Calculated properties

r2SCAN gives YNbFe<sub>4</sub> in F-43m a relative change in magnetic moment per unit volumetric strain, (dM/M)/(dV/V) of 1.11 and a bulk modulus of 119 GPa.
r2SCAN gives Cu4InAl in F-43m an average QTAIM charge of Cu of -0.33 e, an average QTAIM charge of In of 0.32 e and an average QTAIM charge of Al of 0.99 e.
r2SCAN predicts that Y<sub>2</sub>ZrRu<sub>3</sub> in Cmmm has a ρλ along the worst axis of 10.5 ×10⁻¹⁶ Ω m².
r2SCAN gives Ag<sub>5</sub>BiS<sub>4</sub> in Pmmn a ΔH<sub>f</sub> of -0.14 eV per atom.
r2SCAN+rVV10 shifted to the HSE06 gap predicts that KAgPo in P4/nmm has a long-wavelength refractive index of 2.81, an electronic dielectric constant of 7.87, a n at 589 nm of 3.01, an optical birefringence (λ → ∞) of 0.138, a birefringence at 589 nm of 0.022 and a threshold energy for direct absorption of 1 per micrometer of 0.84 eV.
r2SCAN predicts that NaPtF6 in R-3 has an interband contribution to ε<sub>2</sub> at 3 eV of 1.5 and an interband contribution to ε<sub>2</sub> at 5 eV of 0.00.
r2SCAN predicts that Cu<sub>2</sub>InSn<sub>2</sub> in C2/c has a magnitude of the In quadrupole coupling constant of 282 MHz, a maximum indium nuclear quadrupole resonance (NQR) frequency of 46.9 MHz, an EFG V<sub>zz</sub> (Sn) of 17.9 ×10²¹ V/m² and an asymmetry parameter of the electric field gradient at Sn of 0.27.
r2SCAN+U predicts that AcFeTeO<sub>6</sub> in P-31c has an electron DOS mass m<sub>de</sub> of 7.7 m0, a 300 K effective density of conduction-band states N<sub>C</sub> of 5.3e+20 per cm³, a separation between the lowest conduction band and the next one of the same spin of 0.00 eV, an effective mass of holes of 6.8 m0, a valence-band density-of-states effective mass of 9.6 m0 and a valence-band effective DOS at room temperature of 7.5e+20 per cm³.
r2SCAN predicts that Sc<sub>2</sub>Mo<sub>3</sub>Ge<sub>4</sub> in Pnma has a Bader volume averaged over Sc sites of 11.1 Å³, a Bader volume averaged over Mo sites of 16.6 Å³ and a Bader volume averaged over Ge sites of 19.1 Å³.
r2SCAN gives Ca2Pd3ZnGe4 in P-4m2 an unscreened free-electron (Drude) plasma energy of 5.32 eV, an unscreened plasma energy (minimum over polarisation directions) of 4.17 eV, a position of the lowest plasmon resonance of 13.81 eV, a −ε<sub>1</sub>/ε<sub>2</sub> at 633 nm of 1.0, an α<sub>s</sub> (opaque sample) of 33 % and a light transmittance τ<sub>v</sub> of a 10 nm layer of 45 %.
r2SCAN+rVV10 shifted to the HSE06 gap predicts that FrCu<sub>2</sub>BrCl<sub>2</sub> in P2<sub>1</sub>/m has a refractive index approximately perpendicular to (001) at a wavelength of 589 nm of 1.88, a refractive index at 589 nm for light polarized at 4° to a of 1.93 and a n<sub>b</sub>(589 nm) of 1.94.
r2SCAN predicts that CrFeIr<sub>6</sub> in P4/mmm has an average QTAIM charge of Cr of 1.16 e, an average QTAIM charge of Fe of 0.90 e and an average QTAIM charge of Ir of -0.34 e.
r2SCAN+rVV10 predicts that Cs<sub>2</sub>AgCuBr<sub>4</sub>Cl<sub>2</sub> in I4/mmm has a ΔH<sub>f</sub> of -1.22 eV per atom.
r2SCAN+rVV10 shifted to the HSE06 gap predicts that KLi<sub>2</sub>I<sub>3</sub> in P-4m2 has an ordinary refractive index at 589 nm of 1.86 and a real part of the refractive index for E ∥ c at 589 nm of 1.87.
r2SCAN+rVV10 predicts that Na<sub>3</sub>Mn<sub>2</sub>ZrTe<sub>6</sub> in C2/m has a net magnetization of 0.75 μ_B/atom.
r2SCAN gives Y6AgGe2S14 in P1 a distance to the convex hull of 24 meV per atom, an E<sub>coh</sub> per atom of 5.00 eV per atom and a density ρ of 4.20 g cm⁻³. In the lab, Ag0.5Y3GeS7 (alloy, hexagonal, P63) shows a density of 4.24 g/cm³ (calculated from X-ray cell, X-ray diffraction).